Formula & Symmetry & Method & Remark & Lead of the best antiparallel order over parallel spins by the RPA [meV per magnetic atom] \\
\hline
GeI$_6$Mn$_2$ & P$\bar{3}$1m & derived from the RPA on the spins' coupling (on r2SCAN+U's orbitals) & too small to rank the orders & 0.8 \\
Cu$_2$FeI$_4$ & I$\bar{4}$2m & derived from the RPA on the spins' coupling (on r2SCAN+U's orbitals) & too small to rank the orders & 0.1 \\
CuF$_6$Hf & C2/m & derived from the RPA on the spins' coupling (on r2SCAN+U's orbitals) & too small to rank the orders & -1.3 \\
CrLi$_3$O$_4$ & P2$_1$2$_1$2$_1$ & derived from the RPA on the spins' coupling (on r2SCAN+U's orbitals) & too small to rank the orders & 2 \\